Simulation summary

Task: estimate the GGA-PBEsol result for rhombohedral Zr₂Ti₂VN₅ (R3̄m) (biaxial ε∥ = +1.6%, (0001) plane).
Answer: volume 10.3 Å³/atom